Simulation summary

As measured, CoAsS (cobaltite, Pca21) has a band gap of 0.5 eV. Within HSE06, cubic cobalt sulfarsenide (CoAsS) in P2_13 is found to have a calculated band gap of 1.8 eV. Within PBE, tetragonal Ni5Ge2B in I4/mcm is found to have a calculated band gap of 0.0 eV. Within HSE06, Rb3P7 in P41 is found to have a calculated band gap of 2.9 eV. Within HSE06, rhombohedral lutetium oxyfluoride (LuOF) in R-3m is found to have a calculated band gap of 7.0 eV. LaPt2Au3 in P6/mmm (no spin) was studied in r2SCAN, where its calculated band gap equals 0.0 eV. monoclinic lithium tetrabromogallate (LiGaBr4) in P2_1/c was studied in HSE06+D3, where its calculated band gap equals 4.7 eV. In the lab, LiF (Fm-3m) shows a band gap of 14.2 eV (bulk). wurtzite LiF in P63mc was studied in DD-r2SCANH, where its calculated band gap equals 14.4 eV. triclinic intermetallic K3SrTlSn3 in P-1 was studied in HSE06, where its calculated band gap equals 0.7 eV. Within HSE06, rhombohedral sodium copper telluride (NaCu3Te2) in R-3m is found to have a calculated band gap of 1.1 eV. monoclinic Tl2AgAsS4 in C2/c was studied in r2SCAN+rVV10, where its calculated band gap equals 1.8 eV. Within DD-r2SCANH with spin-orbit coupling, CsTlWO4 in Pnma is found to have a calculated band gap of 6.3 eV. Measurements on TlInTe2 (I4/mcm) find a band gap of 0.86 eV (indirect). tetragonal thallium indium ditelluride in I4/mcm was studied in HSE06, where its calculated band gap equals 1.2 eV.